PBEsol gives In6 Ti1 (space group Fm3̄m) (lattice fixed to that of ZrIn₆) (remark: doubtful) a net moment of 0.00 μB per atom. PBEsol+SOC predicts that Fe3Ga (space group Immm) (+1% uniaxial strain along [010]) has a net moment of 1.73 μB per atom.